Simulation summary

Ni10PbSiAs2 (I4/mmm) by r2SCAN+rVV10 -> mean atomic volume 12 Å³ per atom
tetragonal titanium orthosilicate (TiSiO₄) (No. 88) by r2SCAN meta-GGA -> mean atomic volume 9 Å³ per atom
rhombohedral Sc₄Pd₂NiZn (No. 166) by DFT (PBEsol) -> mean atomic volume 17 Å³ per atom
monoclinic Pd₁₀ZnAg (No. 12) by SG4 -> mean atomic volume 15 Å³ per atom
orthorhombic Zr₂Rh₂InGa (No. 38) by DFT (PBEsol) -> mean atomic volume 17 Å³ per atom
tetragonal Ag₉Cu (No. 123) by EAM (force field) -> mean atomic volume 17 Å³ per atom
monoclinic Co₃OsGa (No. 8) by DFT (PBEsol) -> mean atomic volume 11 Å³ per atom
monoclinic La₂Cu₂Al₃Ga₃ (No. 5) by DFT-LDA -> mean atomic volume 18 Å³ per atom